First-principles data

a single Al adatom at an A step (with a square microfacet) of Au(111)
functional: DFT (PBEsol)
remark: the same calculation in r2SCAN+rVV10 missed its lab check on barriers; the adatom is metastable, as it's lower once it enters or rearranges the surface
hop barrier on the terrace at the top of the step: 0.086 eV
activation energy for adatom hopping along the foot of the step: 0.718 eV
activation energy for hopping down over the step edge, starting at the upper edge: 0.192 eV
ΔEES for the hopping mechanism, ETS(descent) − ETS(terrace): 0.106 eV

amorphous ternary oxide containing indium and gallium in a mole ratio of 3 to 1, O atom (bonded to 2 In and 1 Ga; 3.22 Å from the defect) at an O vacancy holding one H (charge -1; as H on metal; the missing O was bonded to 3 In and 1 Ga; nearest metals In at 2.1 Å, In at 2.2 Å, Ga at 2.5 Å, In at 2.7 Å and In at 3.6 Å)
functional: r2SCAN meta-GGA
remark: not checked against measurements; a learned potential made the glass; it may ionize in a larger cell; metals trap two of the electrons, and in HSE06 such forms are almost never as stable as charge +1; without the cell's charged background, about 0.2 eV higher per unit of positive charge; with the core hole its sign may differ
O 1s BE shift (initial state only) vs. mean O BE of the defect-free film: -0.13 eV
O 1s binding energy shift without final-state effects, relative to the same atom in the absence of the defect: 0.02 eV

otherwise H-covered Si(110), band of the umbrella of GeH3 bonded to Si (mixed with the umbrella of GeH3 bonded to Ge; one mode per cell) at the reacting site after the step Ge2H6(g) → GeH3* + GeH3* (at two bonded surface atoms (bare Si and bare Ge)), 1.3 nm² cell
functional: DFT (PBEsol)
remark: not checked against measurements; the product may have lower forms; rough, from few k-points
infrared intensity per cell, sum of the two in-plane polarizations: 11 km/mol

an extra K atom in amorphous Y2Si2O7, Fermi level at mid-gap
functional: r2SCAN+rVV10 on r2SCAN geometries
remark: not checked against measurements; a learned potential made the glass
equilibrium charge state: 1 e

amorphous HfO2/amorphous Al2O3 heterostructure, O atom (bonded to 4 Hf at 2.11 to 2.53 Å; 4.5 Å from the defect's centre; 3.4 Å into the amorphous HfO2 from the other interface) at an O vacancy (charge +2; 4.1 Å into the amorphous HfO2 from the interface) in a stack
functional: r2SCAN ΔSCF on HSE06 geometries
remark: atoms' shifts narrowly missed their lab check; one small model of the interface
O 1s chemical shift from the average binding energy in the bulk-like region of the amorphous HfO2 in the absence of the defect: 0.01 eV

Si-Si bond-breaking attack of OH⁻(aq) on the Si(SiH3)F2-SiH3 cluster model of silicon, no added explicit water, 1 mol L⁻¹ etchant, associative reaction path
functional: DLPNO-CCSD(T)/CBS//B3LYP-D4 plus ωB97M-V/SMD solvation
remark: this method missed its lab check; with so few waters the barrier may be far off
largest free energy barrier at 25 °C measured from the reactants or any preceding minimum: 32.3 kJ/mol
log10 of the Eyring rate constant per bond (s⁻¹) at 25 °C and 1 M etchant: 7.1

SiO2(101) (α-cristobalite, single SiOH: 4.9 nm⁻²), N atom (in C6H20N4Ta; bonded to 2 C and Ta; one of 2 alike) of the adsorbed product of the step O-Ta(NMe2)4* + NH3 → O-Ta(NH2)(NMe2)3* + HNMe2 (earlier: Ta(NMe2)5 binds at O-H and loses NMe2 as HNMe2), coverage 0.61 × 10¹⁴ cm⁻²
functional: PBEsol ΔSCF on r2SCAN+rVV10 geometries
remark: its lab check passed, but had no case like this; the product may have lower forms
EB(N 1s) (adsorbate-free surface E_vac = 0, calibrated to one experimental line): 403.86 eV

reaction Ru(C6H6)(chd)* → Ru(cyclo[CH2CHCHCHCHCH])(C6H6)* + H* on Ru(10-15) precovered with 5.9 NH per nm², 1.69 nm² cell, chd: 1,3-cyclohexadiene
functional: harmonic transition-state theory on RPBE//rev-vdW-DF2
remark: the layer rearranges into a higher form than its reference, and a lower one may exist; the barrier may be far too high, as the path may not begin at the reactant's lowest pose; the search may have missed a lower arrangement of the layer; DFT didn't follow the whole path; may be too fast, as any rise to the separated fragments isn't counted; the reactant is unbound in this method, so this means little
log10(k1/s⁻¹), forward step, T = 200 °C: -1.1
log10(k1/s⁻¹), forward step, T = 300 °C: 1.3
log10(k1/s⁻¹), forward step, T = 400 °C: 2.9

In-Ga-Zn oxide (amorphous, 5:1:3 metal atomic ratio), Ga atom (bonded to 4 O; to 5 O without the defect; 3.18 Å from the defect) at interstitial H (charge -1; as a hydroxyl; nearest metals Zn at 2.4 Å, Zn at 2.5 Å, In at 2.7 Å, In at 3.0 Å and Zn at 3.1 Å)
functional: HSE06 on r2SCAN geometries
remark: such values missed their lab check; a learned potential made the glass; it may ionize in a larger cell; metals trap two of the electrons, and in HSE06 such forms are almost never as stable as charge +1; the sign means little, as η is near 1
⁷¹Ga quadrupole coupling constant (C_Q): -12.2 MHz

Si dangling bond (backed by two Si and one O) with added O near the interface of HfO2/SiO2 on Si(001), distance from interface 4 0.5 Å, within Si, underside (001) face adjoining SiO2
functional: HISS
remark: one site in one model; the site was built around H, so may be tight; a lower structure may be missing; the passivant also bonds to other atoms; includes a wider rearrangement of the stack; not checked against measurements
binding energy of O relative to a free O atom (positive if bound), charge state -1 before and after binding: 6.85 eV
binding energy Eb with respect to a free O atom (EF at the Si VBM, Eb > 0 if bound): 5.05 eV
E_bind (isolated O atom reference, EF = EV + Eg/2 of Si, > 0 if bound): 6.10 eV
binding energy relative to an isolated O atom with the Fermi level at the Si conduction band minimum (positive = bound): 6.81 eV

zinc-blende gallium arsenide, interstitial iron, charge +2, spin 2, about C3v symmetry, nucleus: As with 1 Fe at 2.48 Å and 4 Ga at 2.51 to 2.55 Å, 2.48 Å from the atom with the most spin, mean of 3 alike
functional: r2SCAN on HSE06 geometries
quadrupole coupling constant e²qQ/h of ⁷⁵As: -21.8 MHz
∫(ρ↑ − ρ↓) dV over the atom's Voronoi cell: 0.105 electrons

bare Rh(111), band of the umbrella of CH3 bonded to Al and Rh (one mode per cell) at the reacting site before the step Cl* + AlMe2* → AlMe2Cl (earlier: AlMe2Cl monomer dissociates at its bond to Cl), 1.0 nm² cell
functional: rev-vdW-DF2
remark: such values missed their lab check in r2SCAN+rVV10
harmonic vibrational wavenumber ν̃: 1168 cm^-1

pristine Ta(110) surface, reaction Br* + H* → HBr (ligand's removal by adsorbed hydrogen; following HBr → Br* + H*), 1.23 nm² slab cell
functional: rev-vdW-DF2//r2SCAN+rVV10
remark: not checked against measurements
reaction energy including product desorption: 3.62 eV

RhSi (rhodium silicide) (Pnma, no. 62), Mn solute, chemical potentials bounded by the elemental phases or spontaneous vacancy formation, competing compounds not considered
functional: r2SCAN meta-GGA
remark: this method missed its lab check; this route is in doubt
Q (V_Rh mechanism, equilibrium, Rh-rich, from the most stable site): 6.65 eV
Q (V_Rh mechanism, equilibrium, Si-rich, from the most stable site): 4.08 eV

the aqueous cleavage of the Si-N bond of Si(CH2SiH3)(OH)2-NHSiH3 (a cluster model of SiCN) by F⁻ with NH4⁺, 3 further explicit waters, etchant at 1 mol/L, its parts already together, associative path
functional: ωB97M-V/SMD//B3LYP-D4
remark: this method missed its lab check; ωB97M-V's Si-N barriers are far below those from measured etch rates
gas-phase electronic term ΔE‡_gas of the Gibbs energy of activation at 25 °C: -65.3 kJ/mol
implicit solvation contribution to the free energy barrier at 25 °C: 54.6 kJ/mol
zero-point component ΔE_ZPE of the Gibbs activation energy at 25 °C: 4.0 kJ/mol
finite-temperature enthalpy correction to the Gibbs free energy barrier (without ZPVE) at 25 °C: -1.9 kJ/mol
ΔG‡ − ΔH‡ at 25 °C (entropic term, −TΔS‡): 60.0 kJ/mol

zinc-blende SiGe (F-43m), P on Ge's site next to Sb on Si's site, an ordered alloy, charge +1, spin 1/2, about C3v symmetry, nucleus: P with 3 Si at 2.29 Å and 1 Sb at 2.76 Å, part of the defect and with the most spin
functional: r2SCAN on HSE06 geometries
∫(ρ↑ − ρ↓) dV over the atom's Voronoi cell: 0.249 electrons

ZnTe (F-43m) with Cl on 6.25% of the Te sites (1.1×10²¹ cm⁻³), periodic array of neutral dopants, at the undoped r2SCAN+rVV10 lattice, no spin-orbit coupling
functional: TASK on r2SCAN geometries
remark: not checked against measurements
EF relative to the CB edge (undoped host, rigid bands, equal number of added electrons): 0.592 eV
g(EF) of the undoped host in the rigid-band model at equal electron concentration: 6.2e+21 per eV per cm³

adsorbed WCl5 on bare Ni(111), molecular adsorption, coverage 1.20 nm⁻²
functional: vdW-DF2
remark: the same calculation in r2SCAN+rVV10 missed its lab check
E_ads (negative for stable adsorption): -1.91 eV

reaction Rh(Cp)* → Rh(cyclo[CCHCHCHCH])* + H* on Al/Rh-terminated RhAl(110) precovered with 4.9 AlCl per nm², simulation cell of 1.01 nm² in the surface plane
functional: r2SCAN+rVV10//rev-vdW-DF2
remark: the same calculation in rev-vdW-DF2 missed its lab check on clean surfaces' barriers; an adsorbed state may be short-lived
Ea from the adsorbed reactant: 1.64 eV
transition-state energy relative to the separately adsorbed products: 0.88 eV

single Ru atom adsorbed at the B step edge (triangular microfacet) of Mg(0001)
functional: r2SCAN+rVV10
remark: this method missed its lab check on metal adatoms; functionals disagree on its spin; one such structure, met by chance
E_ads relative to the isolated atom, incorporated or surface-restructured configuration: -5.744 eV

gaseous CuH2, name: copper dihydride
functional: binary-encounter-Bethe (BEB) theory on G0W0 levels//ωB97X-D3(BJ)
remark: not checked against measurements
total electron impact ionisation cross-section at 10 eV: 0.0104 Å²
total electron impact ionisation cross-section at 12 eV: 0.171 Å²
total electron impact ionisation cross-section at 15 eV: 0.690 Å²
total electron impact ionisation cross-section at 20 eV: 1.53 Å²
total electron impact ionisation cross-section at 30 eV: 2.65 Å²
total electron impact ionisation cross-section at 50 eV: 3.72 Å²

Ge(111) with a full monolayer of atomic H in atop positions, ordered monolayer of the alkene C20H40 (Ge-H* + R-CH=CH2 → Ge-CH2CH2R*, R = octadecyl), Γ = 4.81 molecules nm⁻², 2/cell
functional: BEEF-vdW on rev-vdW-DF2 geometries
remark: not checked against measurements
average reaction energy per adsorbate (uncoated surface and gas as reference, negative = favourable): -2.24 eV

splitting of Si(OH)F2-OH at its Si-O bond by H2PO4⁻ dissolved in water, 3 added explicit waters, c(etchant) = 1 mol/L, along the associative path
functional: ωB97M-V/SMD//B3LYP-D4
remark: this method missed its lab check
ΔEel(separated reactants → reactant complex): -62.0 kJ/mol
ΔE_elec of TS1 (Si-O formation) vs. separated reactants: -54.9 kJ/mol
first-intermediate (adduct) electronic energy relative to the free reactants: -68.0 kJ/mol
electronic energy of the second transition state (hydrogen transfer) with respect to the isolated reactants: -38.4 kJ/mol
electronic energy ΔE of intermediate 2 (adduct) referenced to the free reactants: -48.8 kJ/mol
electronic energy of TS3 (Si-O bond cleavage) relative to the separated reactants: -42.2 kJ/mol

protolytic elimination of C2H6 from Ga(C2H5)(OH)2 + H2O to form Ga(OH)3 in the gas phase
functional: ωB97M-V//ωB97X-D3(BJ)
ΔrH(298 K): -60.7 kJ/mol
ΔrG(100 °C, 1 bar): -57.0 kJ/mol
ΔrG(200 °C, 1 bar): -56.4 kJ/mol
ΔrG(300 °C, 1 bar): -55.8 kJ/mol
ΔrG(400 °C, 1 bar): -55.2 kJ/mol

gas-phase dissociation WCl5(NHtBu)⁺ → WCl5⁺ + NHtBu
functional: ωB97M-V//ωB97X-D3(BJ)
remark: not checked against measurements; the ion is at best metastable
dissociation energy D_0: 2.00 eV

amorphous HfO2 with 6.7 F per nm², Cl atom (bonded to 2 Hf of the surface) of reacted SiCl4 (split into Cl3Si (on O) and Cl (on Hf)), coverage 0.84 per nm²
functional: PBEsol ΔSCF on r2SCAN+rVV10 geometries
remark: not checked against measurements; one small patch, and a learned potential made the glass; the surface is metastable, as it has a lower form; other products may be lower
Cl 2p3/2 BE shift (reference: Cl attached to Si in SiCl4 vapor): -2.76 eV

amorphous ternary oxide containing gallium and zinc in a mole ratio of 1 to 5, O atom (of a hydroxyl; neighbours Zn at 1.95 Å (which has 4 O), Zn at 2.03 Å (4 O); H at 0.967 Å; 0.97 Å from the defect) at interstitial H (charge -1; as a hydroxyl; nearest metals Zn at 2.5 Å, Zn at 2.5 Å, Zn at 3.3 Å, Zn at 3.4 Å and Zn at 3.6 Å)
functional: HSE06 on r2SCAN geometries
remark: such values missed their lab check; a learned potential made the glass; it may ionize in a larger cell; metals trap two of the electrons, and in HSE06 such forms are almost never as stable as charge +1; the sign means little, as η is near 1
¹⁷O quadrupolar coupling constant C_Q: 7.26 MHz
asymmetry parameter of the nuclear quadrupole interaction: 0.91

aqueous cleavage of the Ge-Si bond of Ge(OH)-Si at a corner of a ten-atom cage cut from silicon and capped with H, as on a (111) face, with Si elsewhere (a cluster model of SiGe) by water, 3 additional explicit water molecules, pure water, direct pathway without an adduct
functional: ωB97M-V/SMD//B3LYP-D4
remark: this method missed its lab check; ωB97M-V's barriers for Ge and SiGe are far above those from measured etch rates
largest free energy barrier at 25 °C measured from the reactants or any preceding minimum: 150.5 kJ/mol
log10 of the per-bond transition state theory rate in s⁻¹ at 25 °C in pure H2O: -13.6

gaseous PdF(hfac), name: fluoro(hexafluoroacetylacetonato)palladium
functional: ωB97X-D3(BJ)
Hirshfeld charge of the palladium atom: 0.75 e
Hirshfeld partial charge on the terminal fluorine bound to the central palladium: -0.42 e
summed Hirshfeld atomic charges of the hexafluoroacetylacetonato ligand: -0.33 e

the aqueous oxidation of the Si-Si bond of SiF3-SiF3 (a cluster model of silicon) by peracetic acid, 3 further explicit waters, etchant at 1 mol/L, multistep oxidation
functional: r2SCAN-D4/SMD//B3LYP-D4
remark: this method missed its lab check
Gibbs free energy of the reactant complex relative to the separated reactants at 25 °C: -2.6 kJ/mol
ΔG_TS1 relative to the sum of the isolated reactants (Si–O bond making, T = 25 °C): -0.9 kJ/mol
Gibbs free energy change from the isolated reactants to the first intermediate, in which the bond remains intact, at 25 °C: -19.9 kJ/mol
ΔG‡(TS2) with respect to the separated reactants for Si–O bond formation at 25 °C: -0.6 kJ/mol
relative free energy of the second intermediate (reference: separated reactants), bond not yet broken, 25 °C: -11.2 kJ/mol
Gibbs energy of the third intermediate relative to the separated reactants (with the bond whole, 25 °C): -8.4 kJ/mol

Si2CN4 (silicon carbodiimide nitride) (Aea2, no. 41), vanadium-on-carbon substitution, Δμ_V = -2.71 eV, Δμ_C = 0 eV, relative to the elemental phases
functional: r2SCAN with HSE06 band edges
remark: not converged with the cell's size; the host itself is unstable; the chemical potentials are unsure; not checked against measurements
formation energy E_f of the defect with charge +2 for a Fermi level at the top of the valence band: 1.48 eV

In-Ga-Zn oxide (amorphous, 2:3:1 metal atomic ratio), In atom (bonded to 6 O at 2.05 to 2.30 Å), defect-free quenched configuration #4
functional: HSE06 on r2SCAN geometries
remark: such values missed their lab check, which had only other elements; a learned potential made the glass; the sign means little, as η is near 1
nuclear quadrupole interaction constant C_Q(¹¹⁵In): -224 MHz